DFT results

Task: estimate the BLYP result for Hf3ZnP (hafnium zinc phosphide) (Cmcm, no. 63).
Answer: density of states within about 0.4 eV of the Fermi level 0.679 states/eV per atom

Task: estimate the r2SCAN-L result for Ge substituting for Ti in 1T-TiTe2 (P-3m1) (5.56% Ge).
Answer: density of states within about 0.4 eV of the Fermi level 0.460 states/eV per atom

Task: estimate the DFT-PBEsol result for a neutral missing Cu atom (next to 2 Co, 3 Cu and 7 Ni) in Co-Ni-Cu compound CoNi4Cu3 (P2/m, no. 10) (32-atom simulation cell).
Answer: density of states within about 0.4 eV of the Fermi level 1.276 states/eV per atom, spin polarisation near the Fermi level -48.95 %, net spin moment of the cell 13.54 μB and largest spin moment on one atom 1.795 μB

Q: What does DFT-PBEsol give for a neutral Ti vacancy in Sr3Ti2AlO9 (P-3m1) (45-atom cell)?
A: The density of states within about 0.4 eV of the Fermi level is 0.661 states/eV per atom.

Q: What does optB86b-vdW give for Mg2FeO4 (magnesium iron oxide) (I4_1/amd, no. 141)?
A: The density of states within about 0.4 eV of the Fermi level is 0.399 states/eV per atom, the spin polarisation near the Fermi level is 99.63 % and the largest spin moment on one atom is 3.169 μB.

Task: estimate the DFT-r2SCAN result for LaMn3Rh3P4 (lanthanum manganese rhodium phosphide) (P-6m2, no. 187).
Answer: density of states within about 0.4 eV of the Fermi level 0.521 states/eV per atom, spin polarisation near the Fermi level -14.35 % and largest spin moment on one atom 2.588 μB

Q: What does DFT-PBEsol give for Nb3Mo2CrC5N (Cm, no. 8) (remark: not the ground state)?
A: The density of states within about 0.4 eV of the Fermi level is 0.531 states/eV per atom, the spin polarisation near the Fermi level is -6.78 % and the largest spin moment on one atom is 0.971 μB.

Q: What does optPBE-vdW give for a Ta substitutional on Sc in Sc2Rh5B2Ge (P4/mbm, no. 127) (on 1 of 8 sublattice sites)?
A: The density of states within about 0.4 eV of the Fermi level is 0.326 states/eV per atom.

Task: estimate the DFT-PBEsol result for a neutral Te vacancy in La4PoTe3 (Pm-3m) (32-atom cell).
Answer: density of states within about 0.4 eV of the Fermi level 0.755 states/eV per atom

Task: estimate the r2SCAN+SOC result for an As substitutional on Sb in Y2SbTe (P4/mmm, no. 123) (on 1 of 8 sublattice sites) (remark: doubtful).
Answer: density of states within about 0.4 eV of the Fermi level 0.354 states/eV per atom

Q: What does r2SCAN+SOC give for the Ca-Pt-In-Ga compound Ca2Pt3InGa4 (C222, no. 21)?
A: The density of states within about 0.4 eV of the Fermi level is 0.425 states/eV per atom.

Task: estimate the DFT-PBEsol result for neutral antisite Zr on the In sublattice in Zr3InCN (P-3m1, no. 164) (36-atom simulation cell).
Answer: density of states within about 0.4 eV of the Fermi level 0.436 states/eV per atom